DFT results

crystal, symmetry, theory, result
cubic LaAgGaIn, F-43m, MACE-MPA-0 (machine-learned potential), K0 57 GPa
monoclinic Cu2MgSiS3Te, Cm, PET-OMat-S (machine-learned potential), mean atomic volume 20.9 A^3/atom
tetragonal TiPd3, I4/mmm, DFT-r2SCAN, electronic density of states near the Fermi level (within about 0.4 eV) 0.574 states/eV per atom
cubic Pt7Al, Fm-3m, DFT-HSE06, calculated energy band gap 0.00 eV